First-principles data

Formula  Symmetry  System  experiment  Method  Remark  Result
hexagonal AsCa3P2  P-62m, No. 189  v_{Ca}^0 (site 1 of 2), 36-atom cell  -  HSE06  -  theoretical widest DOS gap near the Fermi level E_F 0.785 eV; theoretical ε(lowest unoccupied) − ε(highest occupied) 0.000 eV
rhombohedral Cu3RhZr4  R-3m, No. 166  Pt_{Rh}, 1 in 4  -  MACE-MPA-0 (machine-learned potential)  -  ΔE_sub -0.39 eV
tetragonal IrSi3U  I4mm, No. 107  (100) face, 8.2 Å film  -  r2SCAN  doubtful: the cell isn't fully relaxed  E_surf 1.44 J m-2
monoclinic Cd6MgTe7  Cm, No. 8  Zn_{Cd} (site 3 of 3), 1 in 12  -  PBEsol+D3(BJ)  -  theoretical widest DOS gap near the Fermi level E_F 0.859 eV; theoretical ε(lowest unoccupied) − ε(highest occupied) 0.859 eV
orthorhombic bismuth fluoride (BiF3)  Cmcm, No. 63  (110) face, 13.7 Å film  -  HISS+SOC  -  theoretical minimum direct energy gap 6.056 eV
tetragonal AlPt3  P4/mbm, No. 127  Si_{Pt} (site 3 of 3), 1 in 24  -  PBEsol  -  near-Fermi-level density of states (DOS, window half-width ≈ 0.4 eV) 0.406 states/eV per atom
cubic CGa2Nb3  P4_132, No. 213  (001) face, 8.8 Å film  -  PBEsol  -  work function Φ 3.97 eV
Bi2HgSn  -  (11-20) thin film, about 9 Å thick ({110} on the underlying cubic axes)  -  PBEsol  doubtful  near-Fermi-level density of states (DOS, window half-width ≈ 0.2 eV) 0.620 states/eV per atom
monoclinic Co3Ni2O8  C2/m, No. 12  -  -  PBEsol  -  longitudinal wave speed c_L in a polycrystal 6.911 km s⁻¹; v_t (polycrystal) 3.761 km s⁻¹; Debye characteristic temperature from elastic data 598.9 K
rhombohedral Al5GaP6  R3, No. 146  v_{Ga}^0, 48-atom cell  -  GW (G0W0 from r2SCAN)  -  theoretical widest DOS gap near the Fermi level E_F 1.571 eV; theoretical ε(lowest unoccupied) − ε(highest occupied) 0.835 eV
TiVMo2O6  R3  Hf substituting for Ti, 1 in 4  -  r2SCAN+rVV10  doubtful: the cells may differ in a second way, such as a distortion that only some of them made, so their differences needn't come from the stated change  near-Fermi-level density of states (DOS, window half-width ≈ 0.4 eV) 0.154 states/eV per atom; spin polarization near the Fermi level 10.71 %
Sn2Si3C2Ge3  I-4m2  -  -  PBEsol  -  bulk modulus 96 GPa
monoclinic CdPb6S8Sn  P2/m, No. 10  v_{S}^0 (next to 1 Cd and 5 Pb), 32-atom cell, from the pure elements  -  SCAN+rVV10  doubtful: it includes the strain energy of another functional's geometry  ΔE_f 2.39 eV
tetragonal germanium(IV) sulfide (GeS2)  I-42d, No. 122  W_{Ge}, 1 in 10  undoped GeS2 (amorphous, glass): optical gap 3.2 eV (approximate)  r2SCAN  -  theoretical widest DOS gap near the Fermi level E_F 1.434 eV; theoretical ε(lowest unoccupied) − ε(highest occupied) 0.786 eV
orthorhombic IrLa2Mg4Rh  Amm2, No. 38  -  -  PET-OMAD-S (machine-learned potential)  -  Voigt–Reuss–Hill shear modulus 24.46 GPa; Young's modulus (Voigt–Reuss–Hill average) 64.57 GPa; Poisson's ratio (Hill) 0.320; longitudinal wave speed c_L in a polycrystal 3.857 km s⁻¹; v_t (polycrystal) 1.984 km s⁻¹; Debye characteristic temperature from elastic data 234.7 K
monoclinic Hf2Se8TaZr  Pm, No. 6  two-dimensional crystal, 1 layer  -  vdW-DF2  doubtful: it includes the strain energy of another functional's geometry  E_f -1.06 eV/atom